Calculated properties

[r2SCAN meta-GGA] amorphous ternary oxide containing gallium and zinc in a mole ratio of 1 to 5, Zn atom (bonded to 4 O; 2.55 Å from the defect) at interstitial H (charge -1; as a hydroxyl; nearest metals Zn at 2.4 Å, Zn at 2.5 Å, Zn at 2.5 Å, Zn at 2.6 Å and Ga at 2.8 Å) (remark: not checked against measurements; a learned potential made the glass; metals trap two of the electrons, and in HSE06 such forms are almost never as stable as charge +1; includes a lasting rearrangement of the glass; without the cell's charged background, about 0.2 eV higher per unit of positive charge; with the core hole its sign may differ): initial-state Zn 1s core-level binding energy shift relative to the Zn average in the defect-free film = 0.47 eV, initial-state ΔBE(Zn 1s) vs. the same atom without the defect = 0.20 eV
[r2SCAN meta-GGA] cobalt disilicide (space group Fm-3m), antimony diffusion by exchange with a vacancy, on Si's site, paired with a vacancy of Si (remark: not checked against measurements; an upper bound; activation energies built on it missed their lab check): migration energy for three-dimensional diffusion = 1.84 eV, highest saddle-point energy for solute jumps, relative to the most stable solute–vacancy pair = 1.43 eV
[r2SCAN meta-GGA] amorphous In-Ga-Zn oxide (In:Ga:Zn = 3:2:1), O atom (bonded to 1 In and 1 Ga; to 2 In and 1 Ga without the defect; 1.60 Å from the defect) at interstitial H (charge -1; as a hydroxyl; nearest metals Ga at 2.3 Å, Ga at 2.5 Å, In at 2.6 Å, In at 3.1 Å and In at 3.2 Å) (remark: not checked against measurements; a learned potential made the glass; metals trap two of the electrons, and in HSE06 such forms are almost never as stable as charge +1; includes a lasting rearrangement of the glass; without the cell's charged background, about 0.2 eV higher per unit of positive charge; with the core hole its sign may differ): initial-state O 1s core-level binding energy shift relative to the O average in the defect-free film = -0.38 eV, initial-state ΔBE(O 1s) vs. the same atom without the defect = -0.65 eV
[r2SCAN meta-GGA] zinc-blende ZnS (space group F-43m), gold dopant on a zinc site, net spin 1 μB at charge 0 and 0 μB at charge -1 (remark: such barriers missed their lab check, and real ones can be far lower): Marcus barrier for valence-band hole capture by the -1 charge state = 0.22 eV